Calculated properties

compound; space group; theory; remark; formation energy [eV per atom]
ordered NbRh₂Zn₀.₅Hg₀.₅; Cmmm; HSE06; -; -0.6
BaCu₂HfSe₄; I222; BLYP; doubtful: it includes the strain energy of another functional's geometry; -1.1
NaLi₂Bi; R3m; r2SCAN; -; -0.5
ZnTlAsSe; R3m; optB88-vdW; -; -0.2